DFT results

Within r2SCAN with half a core hole, an O atom (of a hydroxyl; neighbours Ga at 1.89 Å (which has 4 O), Ga at 1.92 Å (4 O); H at 0.972 Å; 0.97 Å from the defect) at interstitial H (charge +1; as a hydroxyl; nearest metals Ga at 2.4 Å, Ga at 2.5 Å, Ga at 2.9 Å, Ga at 3.1 Å and Zn at 3.3 Å) in amorphous GaZnO_x (Ga/Zn = 5/1) (broadened by 1 eV, energy scale aligned to the experimental peak of ZnO) (remark: such values missed their lab check; a learned potential made the glass) is found to have an O K-edge absorption threshold (taken at a cross-section of 0.25 Mb) of 534.83 eV, an O K-edge XAS centroid (528–548 eV) of 540.54 eV, a photon energy of the 1st of 2 absorption maxima at the oxygen K edge of 539.5 eV and an E_peak (O K-edge XAS, 2nd of 2 peaks) of 545.9 eV. Within r2SCAN with a full core hole, an O atom (neighbours Zn at 1.88 Å (which has 4 O), Zn at 1.91 Å (4 O), Zn at 1.95 Å (5 O); 2.32 Å from the defect) at an O vacancy (charge 0; the missing O was bonded to 2 Ga and 2 Zn; nearest metals Ga at 1.4 Å, Ga at 1.6 Å, Zn at 2.1 Å, Zn at 2.6 Å and Ga at 3.4 Å) in amorphous Ga-Zn oxide (Ga:Zn = 2:1) (1 eV broadening, energy scale calibrated to ZnO's measured peak) (remark: such values missed their lab check; a learned potential made the glass) is found to have an O K-edge absorption threshold (taken at a cross-section of 0.25 Mb) of 531.36 eV, an O K-edge XAS centroid (528–548 eV) of 538.82 eV, a photon energy of the 1st of 4 absorption maxima at the oxygen K edge of 535.1 eV, an E_peak (O K-edge XAS, 2nd of 4 peaks) of 539.7 eV, a photon energy at the 3rd of 4 O K-edge absorption maxima of 541.9 eV and a location of the 4th of 4 maxima in the O K-edge absorption cross-section of 545.7 eV. Within LAK with a full core hole on r2SCAN geometries, an O atom (neighbours Ga at 1.79 Å (which has 4 O), Zn at 1.92 Å (4 O), Zn at 1.93 Å (4 O)) in amorphous GaZnO_x (Ga/Zn = 1/5) (no defects, quench #2, broadening = 1 eV, energy calibrated to expt. ZnO peak) (remark: such values missed their lab check; a learned potential made the glass) is found to have an O K-edge absorption threshold (taken at a cross-section of 0.25 Mb) of 531.97 eV, an O K-edge XAS centroid (528–548 eV) of 538.62 eV, a photon energy of the 1st of 2 absorption maxima at the oxygen K edge of 536.3 eV and an E_peak (O K-edge XAS, 2nd of 2 peaks) of 543.9 eV. Within r2SCAN with a full core hole, an O atom (neighbours Zn at 1.83 Å (which has 3 O), Ga at 1.85 Å (4 O), Ga at 2.15 Å (5 O)) in low-density amorphous InGaZnO4 (4.75 g/cm³) (no defects, quench #8, broadening = 1 eV, energy calibrated to expt. ZnO peak) (remark: such values missed their lab check; a learned potential made the glass) is found to have an O K-edge absorption threshold (taken at a cross-section of 0.25 Mb) of 531.05 eV, an O K-edge XAS centroid (528–548 eV) of 538.51 eV, a photon energy of the 1st of 4 absorption maxima at the oxygen K edge of 533.5 eV, an E_peak (O K-edge XAS, 2nd of 4 peaks) of 537.5 eV, a photon energy at the 3rd of 4 O K-edge absorption maxima of 539.5 eV and a location of the 4th of 4 maxima in the O K-edge absorption cross-section of 544.1 eV. An O atom (neighbours Zn at 1.98 Å (which has 5 O), Zn at 2.03 Å (4 O), In at 2.18 Å (6 O), In at 2.25 Å (6 O)) in amorphous InGaZnO_x (In/Ga/Zn molar ratio 5/1/6) (no defects, quench #7, broadening = 1 eV, energy calibrated to expt. ZnO peak) was studied in LAK with a full core hole on r2SCAN geometries (remark: such values missed their lab check; a learned potential made the glass), where its O K-edge absorption threshold (taken at a cross-section of 0.25 Mb) equals 531.70 eV, its O K-edge XAS centroid (528–548 eV) equals 538.56 eV, its photon energy of the 1st of 3 absorption maxima at the oxygen K edge equals 534.2 eV, its E_peak (O K-edge XAS, 2nd of 3 peaks) equals 538.4 eV and its photon energy at the 3rd of 3 O K-edge absorption maxima equals 543.9 eV. Within r2SCAN with half a core hole, an O atom (neighbours Ga at 1.83 Å (which has 4 O), Zn at 1.86 Å (4 O), In at 2.17 Å (6 O); 2.95 Å from the defect) at an O vacancy (charge 0; the missing O was bonded to 2 In and 1 Zn; nearest metals In at 1.6 Å, In at 2.3 Å, Ga at 2.8 Å, Zn at 2.9 Å and Ga at 3.4 Å) in amorphous InGaZnO_x (In/Ga/Zn molar ratio 3/2/1) (broadened by 1 eV, energy scale aligned to the experimental peak of ZnO) (remark: such values missed their lab check; a learned potential made the glass) is found to have an O K-edge absorption threshold (taken at a cross-section of 0.25 Mb) of 532.41 eV, an O K-edge XAS centroid (528–548 eV) of 538.84 eV, a photon energy of the 1st of 3 absorption maxima at the oxygen K edge of 535.7 eV, an E_peak (O K-edge XAS, 2nd of 3 peaks) of 538.0 eV and a photon energy at the 3rd of 3 O K-edge absorption maxima of 545.7 eV.